Simulation summary

crystal; case; method; remark; maximum deposition temperature within the ALD window, scanned from 50 to 400 °C [°C]
thermal ALD of Rh on Rh(111) from Rh(EtCp)(chd), then H2; doses: 10 Pa for 2 s then 100 Pa for 10 s, with 5 s purges, chd: 1,3-cyclohexadiene; a mean-field microkinetic model on r2SCAN+rVV10//rev-vdW-DF2 (worse than guessing on published processes); "this model missed its lab check; the model has no sink for the precursor's carbon, so any that stays limits growth; no sign that the precursor is stable; the slab's lower magnetic state isn't used"; 400
Ru-on-Ru(0001) thermal ALD with (dmbd)Ru(CO)3 dosed first, O2 second and H2 third; doses: 10 Pa for 2 s then 100 Pa for 10 s then 100 Pa for 10 s, with 5 s purges, dmbd: 2,3-dimethylbutadiene; a mean-field microkinetic model on RPBE//rev-vdW-DF2 (worse than guessing on published processes); "this model missed its lab check; the model has no sink for the precursor's carbon, so any that stays limits growth; no sign that the precursor is stable"; 400
Mo thermal ALD on Mo(110) with MoOF4 as the precursor and SiH4 as the co-reactant; doses: 10 Pa for 2 s then 100 Pa for 10 s, with 5 s purges; a mean-field microkinetic model on optB88-vdW//rev-vdW-DF2 (worse than guessing on published processes); "this model missed its lab check; some by-products' volatility is assumed"; 400
Ir thermal ALD on Ir(111) with IrH(PF3)4 as the precursor and O2 as the co-reactant; doses: 10 Pa for 2 s then 100 Pa for 10 s, with 5 s purges; a mean-field microkinetic model on rev-vdW-DF2 (worse than guessing on published processes); "this model missed its lab check; rests on which adsorbates are assumed to crowd each other; the film may be impure; near this end, the outcome rests on a by-product's vapour pressure, which is very unsure; near this end, etching may be this functional's error"; 350